Calculated properties

formula, space group, case, functional, remark, result
gaseous [Ga(NMe2)3]2, -, -, PBE0-D3(BJ), -, "shortest Ga-N bond in the coordination sphere of the central atom 1.848 angstrom; d_max(Ga-N), center to ligand 2.026 angstrom; IAO net atomic charge on the central gallium atom 0.91 e; Bader partial charge on the Ga centre 1.72 e; central atom–central atom distance 2.889 angstrom"
solid Cu2(iPr-amd)2, -, "molecular crystal, space group C2/c, 4 formula units per primitive cell", r²SCAN-D4//rev-vdW-DF2, "the same calculation in rev-vdW-DF2 missed its lab check on differences between like compounds; melting and decomposition are ignored; this method overstates metal-organics' vapor pressures, on average over tenfold; a very soft mode may overstate the entropy and pressure", log10(p_vap/Pa) at 25 °C -4.9; log10(p_vap/Pa) at 150 °C 1.8; log10(p_vap/Pa) at 200 °C 3.5; log10(p_vap/Pa) at 250 °C 4.8; temperature for a sublimation pressure of 1 Torr 432 K
Nb, Im-3m, "free-standing 0.5 nm thick (100) film, 3 atomic layers, 300 K, current along [011]", DFT-r2SCAN, not checked against measurements, ballistic electrical conductance per unit transverse length 7.60 G₀/nm; area-normalized ballistic conductance 1.18 ×10¹⁵ S/m²; ballistic conductance per unit area relative to bulk 0.641; fraction of bulk conductivity at the same constant scattering time 0.584
gas-phase reaction BiH2Br → BiH2 + Br, -, -, r²SCAN-D4//PBE0-D3(BJ), not checked against measurements, reaction enthalpy for bond cleavage at 298 K 252.3 kJ/mol